When an O atom (bonded to 1 In and 3 Ga; 3.15 Å from the defect) at an O vacancy holding one H (charge +1; as H on metal; the missing O was bonded to 2 In, 1 Ga and 1 Zn; nearest metals In at 2.0 Å, Zn at 2.1 Å, Ga at 2.2 Å, In at 2.8 Å and Zn at 3.2 Å) in non-crystalline InGaZnO4 is calculated with HSE06 on r2SCAN geometries (remark: such values missed their lab check; a learned potential made the glass), the quadrupole coupling C_Q of ¹⁷O is -2.88 MHz.